DFT results

compound	space group	theory	remark	result
Sr7LaGe2V6O24	R-3m	PBEsol	the magnetic order is undecided	largest atomic moment 0.67 μB; magnetisation 0.00 T; size of the spin polarisation at Fermi level 0.00 %; lead of parallel spins over the best other order -3 meV per magnetic atom
CsFeO2	Cmce	r2SCAN+U	-	net moment per magnetic atom with spins free to turn 0.00 μB